Simulation summary

According to DFT (r2SCAN), ZnInSnSb3 (P3m1) has a volume of 33 Å³ per atom. According to r²SCAN+U, orthorhombic FeAlO3 has a gain of a spin spiral over the lowest collinear order of 0.0 meV per magnetic atom, an angle from collinear of the spiral's nearest spins that turn of 0.00 ° and a twist of the spin spiral of 0 ° per nm. At the r²SCAN+rVV10 level, FeP3N6 (P43212) shows a density of 3.55 g/cm³, an energy above competing phases of -61 meV/atom and a cohesive energy of 4.90 eV/atom. At the DFT (r2SCAN) level, Heusler Co2TiSn (Fm-3m) shows a shear modulus of 92 GPa and a Young's modulus of 234 GPa.